DFT results

| crystal | system | theory | remark | core-level C 1s binding-energy shift (relative to C bonded to 2 H, C and As in gaseous AsEt3) [eV] | initial-state part of the C 1s shift (relative to C bonded to 2 H, C and As in gaseous AsEt3) [eV] | final-state (screening) part of the C 1s shift (relative to C bonded to 2 H, C and As in gaseous AsEt3) [eV] |
|---|---|---|---|---|---|---|
| α-cristobalite SiO2(101) surface with 4.9 single silanol groups per nm² | C atom (in a molecule with no bond to the surface; bonded to 2 H, C and As; one of 3 alike) of intact adsorbed AsEt3, coverage 0.61 per nm² | r2SCAN ΔSCF on r2SCAN+rVV10 geometries | not checked against measurements | 0.02 | 0.58 | -0.56 |